Simulation summary

Q: What does PET-OMat-S (machine-learned potential) give for Hf$_2$Pt$_3$Si$_4$ (No. 164)?
A: The bulk elastic modulus is 133 GPa.

Q: What does SevenNet-0 (machine-learned potential) give for Mg2AgGaTe3Se (Cm)?
A: The bulk elastic modulus is 38 GPa.